Computed values

According to r2SCAN, the (22-1) surface of ZnBe2Te3 (space group Cc) has a surface formation energy of 0.53 J/m^2.
According to the study of a defect in HSE06 (with r²SCAN+rVV10's lattice and size correction), Nb vacancy in NbS3-I (space group P-1) has an EC − ED (HSE06) of 0.69 eV.
According to r2SCAN, the (301) surface of yttrium cadmium germanide (Y2CdGe2) (space group P4/mbm) has a surface formation energy of 1.18 J/m^2.
According to r2SCAN, the Ac-Ir-Ga compound Ac2Ir3Ga5 (space group Ibam) has an E_f of -0.76 eV atom⁻¹.
According to r2SCAN, gadolinium nickel platinum oxide (Gd2NiPtO6) (space group P21/c) has an E_f of -2.36 eV atom⁻¹.
According to r2SCAN, a La2C2F(100) slab (space group C2/c) has an E_vac − EF of 2.12 eV.
According to r2SCAN, Pd48AsP15 (space group Cm) has a net magnetization of 0.00 μB per atom.
According to HSE06 with spin-orbit coupling where it matters, at 300 K, AgAlTe2 (space group I-42d) has a m*_DOS,h (HSE06) of 0.47 m_0.
According to the study of a defect (r²SCAN+rVV10, against HSE06's band edges), Br_i in diindium pentatelluride(I) has a formation energy of the defect with the Fermi level at mid-gap, under growth conditions that favour it of 1.71 eV and a midgap interstitial formation energy E_form relative to the elemental phase of 0.63 eV.
At the r2SCAN level, the (10-11) surface of MgV2Ru3 (space group P-3m1) shows an E_vac − EF of 4.02 eV.
According to r2SCAN, the (0001) surface of Hf-Cu-Pb compound Hf5CuPb3 (space group P63/mcm) has an E_vac − EF of 3.59 eV.
According to PBEsol, calcium lutetium oxide (CaLu2O4) (space group Pnma) has a calculated bandgap of 3.42 eV.